Calculated properties

Compound & Case & Theory & Remark & Effective mode energy in charge state +1, one-dimensional +1/0 configuration coordinate [meV] & Energy released on relaxing charge state 0 from the equilibrium geometry of charge state +1 to its own [eV] & Electron–phonon coupling strength (Huang–Rhys factor) in charge state 0, from the geometry of charge state +1 & Effective mode energy in charge state 0, one-dimensional +1/0 configuration coordinate [meV] & Full width at half maximum of the emission band at 0 K for electron capture at charge +1 [eV] \\
\hline
monoclinic HfO2 & barium-on-hafnium substitution (Ba_Hf), total magnetization (μB): 1 for q = +1, 0 for q = 0 & DD-r2SCAN & such values missed their lab check & 31 & 1.44 & 38 & 33 & 0.59 \\